First-principles data

Q: What does hybrid DFT (HSE06) give for B_C (next to 4 Ge) in Ge6Si5C3 in Cm, #8 (substituted fraction x = 1/6)?
A: The ΔE_sub is -1.0 eV.

Q: What does DFT-PBEsol give for NaLiTe (010) in Pnma, #62 (t_film = 6.8 Å)?
A: The γ_surf is 0.4 J/m^2.

Task: estimate the OFR2 result for K2MnCl4Br2 in I4/mmm, #139.
Answer: maximum site-projected spin moment 2.937 μ_B

Q: What does DFT-PBEsol give for V5Mn6Si in Cmmm, #65?
A: The magnetic moment is 0.1 Bohr magnetons per atom.

Q: What does HSE12s give for V2Ru (10-11) in P-3m1, #164 (t_film = 10.7 Å) (remark: doubtful: it includes the strain energy of another functional's geometry)?
A: The γ_surf is 3.2 J/m^2.

Task: estimate the DFT (r2SCAN) result for BaTeSe (100) in Imm2, #44 (t_film = 8.7 Å).
Answer: ⟨d_NN⟩ 2.939 Å, film thickness measured between the outermost atomic centers 8.504 Å and minimum distance between any two atoms 2.551 Å

Task: estimate the r²SCAN+D3(BJ) result for MgTiZn2 (110) in Fm-3m, #225 (t_film = 6.7 Å).
Answer: vacuum work function 4.5 eV

Task: estimate the EV93 result for a thin film exposing the (110) face of Mn2Fe3Co2 (≈11-Å-thick layer with the outermost Co substituted by Pd, indices in the ordered crystal's lattice basis).
Answer: N(E) within ~0.2 eV of E_F 1.129 states/eV per atom, spin polarization near the Fermi level 10.07 % and maximum site-projected spin moment 2.735 μ_B